SrAgSb (P63/mmc, #194) / HSE06 / formation enthalpy -0.9 eV per atom
Rb2GeBr4 (I4/mmm, #139) / r²SCAN / formation enthalpy -1.4 eV per atom
Cu3TeS3Br (R3m, #160) / r2SCAN+rVV10 / formation enthalpy -0.2 eV per atom
V3Be (Pm-3n, #223) / PBE / formation enthalpy 0.0 eV per atom
Na3Co2O5 (P-1, #2) / r2SCAN+U / formation enthalpy -1.4 eV per atom
Cs4CdNi3F12 (R-3m) / PBE / formation enthalpy -2.2 eV per atom
ThMn4As4 (P2/m, #10) / r²SCAN / formation enthalpy -0.6 eV per atom
Y2Pt3Cu14 (R3m, #160) / r²SCAN / formation enthalpy -0.3 eV per atom
NiOsCu2Al6 (P3m1, #156) / r²SCAN / formation enthalpy -0.4 eV per atom
Hf5Sn2Te3Se9 (Pm) / r²SCAN / formation enthalpy -1.2 eV per atom
Co2Ge3Se8 (I-4, #82) / r²SCAN / formation enthalpy -0.3 eV per atom
TlAl(CO3)2 (R-3, #148) / r²SCAN / formation enthalpy -1.9 eV per atom
NdCuZnP2 (P3m1, #156) / PBE / formation enthalpy -0.8 eV per atom
NaLuF4 (P1, #1) / r²SCAN / formation enthalpy -4.0 eV per atom
Ca2Fe2O5 (Pbam, #55) / r2SCAN+U / formation enthalpy -2.4 eV per atom [experimental value: Ca2Fe2O5 (Pnma): formation enthalpy = -511.3 kcal/mol (298 K)]
T′-phase La2CuO4 / r²SCAN / formation enthalpy -2.8 eV per atom
ZrTc2Sn (Fm-3m, #225) / r²SCAN / formation enthalpy -0.2 eV per atom
CaAgFeF6 (R-3, #148) / r²SCAN / formation enthalpy -2.8 eV per atom
Zr4InGe7 (I-4m2) / r²SCAN / formation enthalpy -0.6 eV per atom
tetragonal rutile SnO2 / PBE / formation enthalpy -1.6 eV per atom [experimental value: formation enthalpy = -581 kJ/mol, or -2.01 eV/atom (cassiterite, 298 K)]
YNi4As2 (P42/mnm, #136) / PBE / formation enthalpy -0.6 eV per atom
Ni5Ge3 (C2/c, #15) / r²SCAN / formation enthalpy -0.3 eV per atom
CsPbF3 (P213) / r²SCAN / formation enthalpy -2.7 eV per atom
ScFe2Co3 (R3m, #160) / r²SCAN / formation enthalpy -0.2 eV per atom
MoO2Cl2·H2O (Pmn21, #31) / r2SCAN+rVV10 / formation enthalpy -1.4 eV per atom [experimental value: MoO2Cl2(H2O) (phase not stated): formation enthalpy = -245.4 kcal/mol (298 K)]
Ru5B2P (I4/mcm, #140) / r²SCAN / formation enthalpy -0.2 eV per atom
TiC (P63/mmc, #194) / r²SCAN / formation enthalpy -0.7 eV per atom [experimental value: TiC (NaCl type, Fm-3m): formation enthalpy = -184.6 kJ/mol (293 K)]
Bi2ZnFeO6 (Pm, #6) / r2SCAN+U / formation enthalpy -1.4 eV per atom
2Ha-TaSe2 / rev-vdW-DF2 / formation enthalpy -0.8 eV per atom
LiMn3Co3P4 (P-6m2, #187) / r²SCAN / formation enthalpy -0.6 eV per atom
Na3PO4 (P-43m, #215) / r²SCAN / formation enthalpy -2.3 eV per atom [experimental value: Na3PO4 (P-421c): formation enthalpy = -1917.4 kJ/mol, or -2.4841 eV/atom (298 K)]
Rb2Cd(SeO3)2 (R-3m) / HSE06 / formation enthalpy -1.3 eV per atom